Simulation summary

Compound & Symmetry & Case & Functional & Result & measured \\
\hline
tetragonal MgInAlS$_4$ & I$\bar{4}$ & - & r²SCAN & volume 23.6 Å³ per atom & - \\
monoclinic CoNi$_4$Be$_8$ & P2/m & - & r²SCAN & density 5.48 g/cm³; energy above competing phases 49 meV/atom; cohesive energy 4.45 eV/atom; states at Fermi level 0.32 per eV per atom & - \\
rhombohedral VW$_2$B$_6$ & R$\bar{3}$m & - & r2SCAN+rVV10 & bulk modulus 326 GPa & - \\
triclinic GaAl(H$_2$S)BrCl$_5$·H$_2$O & P1 & - & r2SCAN+rVV10 & volume 21.0 Å³ per atom & - \\
tetragonal Th$_5$Sb$_3$ & P4/mmm & - & r²SCAN & net moment 0.00 μB per atom & - \\
monoclinic NaFePO$_4$ & P2$_1$/c & - & r2SCAN+U & density 2.90 g/cm³; energy above competing phases 40 meV/atom & NaFePO4 (maricite, Pnma): density 3.66 g/cm³ (measured specific gravity, natural mineral) \\
YZrNi2SnSb & P-4m2 & temperature: 300 & Boltzmann equation in PET-MAD, on a structure that the potential relaxed and DFT didn't & mean lattice thermal conductivity at 300 K by the Boltzmann equation in a learned potential 7.10 W/(m K); lattice thermal conductivity in its best direction at 300 K by the Boltzmann equation in a learned potential 7.33 W/(m K); lattice thermal conductivity in its worst direction at 300 K by the Boltzmann equation in a learned potential 6.64 W/(m K); ratio of the best direction's lattice thermal conductivity to the worst's at 300 K by the Boltzmann equation in a learned potential 1.10; mean lattice thermal conductivity with one isotope of each element at 300 K by the Boltzmann equation in a learned potential 7.29 W/(m K); mean width of the phonons, as a share of their frequency, at 300 K by the Boltzmann equation in a learned potential 0.85 % & - \\
orthorhombic MgAgGa & Pnma & - & r²SCAN & volume 17.9 Å³ per atom & - \\
Sr2PbSnO6 & P21/c & - & HSE06 & volume 13.9 Å³ per atom & - \\
Cu12MgAl3S15Cl & R3m & - & r²SCAN & shear modulus 22 GPa; Young's modulus 61 GPa & - \\
monoclinic Be$_{12}$AlB$_6$ & C2/m & - & r²SCAN & width of the clear window above the lowest plasmon 0.89 eV; width of the hyperbolic range of photon energy 0.00 eV; chroma C* 90; lightness L* 88; redness a* -9; yellowness b* 90 & - \\
Li3Sn3Ge2 & P63/mcm & - & r²SCAN & ratio of the second-greatest to the greatest of the three principal plasma energies 0.65; share of sunlight that a flat surface absorbs 18 %; transmittance of daylight through a film 10 nm thick 13 %; plasmonic quality −ε1/ε2 at 532 nm 1.56; reflectance at 532 nm 82 %; contrast of the reflectance between polarisations at 532 nm 9 points & - \\
Zr2CuSb3 & P-4m2 & - & r²SCAN & shear modulus 48 GPa; Young's modulus 123 GPa & - \\
scheelite-type PbWO4 & I41/a & temperature: 900, bands: hse06, carriers: electrons, doping: 19 & r2SCAN's bands fitted to HSE06's (with spin-orbit coupling) & band gap of the bands used, in HSE06 with spin-orbit coupling 4.17 eV & - \\
GaP2 & Cmc21 & - & r²SCAN & bulk modulus 35 GPa & - \\
tetragonal Hg$_4$Zn & I4/mmm & - & vdW-DF-cx & energy of formation 0.07 eV per atom & - \\
KGa5SnP6 & R3m & (11-20) surface & r²SCAN & surface energy 0.86 J/m² & - \\
tetragonal Sr$_4$As$_2$O & I4/mmm & - & HSE06 & calculated least direct gap 1.90 eV & - \\
wurtzite ZnS & P6$_3$mc & - & r2SCAN+rVV10 & energy of formation -0.97 eV per atom & ZnS (zincblende, F-43m): formation enthalpy -206 kJ/mol (298.15 K) \\
tetragonal Ta$_5$BiO & P4/mmm & - & r2SCAN+rVV10 & volume 17.2 Å³ per atom & - \\
Rh₂PaY₂ & No. 15 & - & isotropic Eliashberg theory in r2SCAN & superconducting temperature by isotropic Eliashberg theory in r2SCAN 3.4 K & - \\
tetragonal OsGeSi & P4mm & - & PBEsol & energy of formation -0.12 eV per atom & - \\
monoclinic Bi$_2$ThO$_4$F$_2$ & C2/c & wavelength: 248, thickness: 2000, diameter: 80, bias: 5, gap: HSE06, bands: semilocal & HSE06, with r2SCAN's spin-orbit correction & calculated band gap in the photodiode 3.95 eV & - \\
tetragonal Sn$_2$Ge & P4$_3$2$_1$2 & - & r²SCAN & density 6.19 g/cm³; energy above competing phases 129 meV/atom; cohesive energy 3.31 eV/atom & - \\